Task: estimate the LDA on r²SCAN+rVV10 geometries result for an isolated slab with 6 metal-atom layers built from bulk ferroelectric Pca21 Hf<sub>0.5</sub>Zr<sub>0.5</sub>O<sub>2</sub> in the (001) orientation (polar axis c, Hf and Zr in alternate planes, 1×2 cell, with 2 × (OH⁻ added on the positive face and H⁺ added on the negative face), doped with 2 Gd for Hf and 1 O vacancy per 53 Å² cell, dopants in the middle layers) (remark: not checked against measurements; the doped film is only metastable).
Answer: solution energy (taking up bixbyite Gd2O3 and giving off monoclinic HfO2) 0.045 eV per Gd